At the DFT (r2SCAN) level, tetragonal Rh2LaSbAs in P4/nmm shows a shortest Rh–As distance of 2.46 Å, a shortest Rh–Sb distance of 2.63 Å and a shortest La–As distance of 3.25 Å.